{"formula": "rhombohedral B1 In1 P1 Sb1", "sg": "R3m", "xc": "DFT (r2SCAN)", "lowest zone-centre optic mode frequency (negative when imaginary) [cm-1]": 68.66}
{"formula": "cubic Pb3 S6 W1", "sg": "Fm-3m", "xc": "PET-OMat-S (machine-learned potential)", "lowest zone-centre optic mode frequency (negative when imaginary) [cm-1]": -175.6}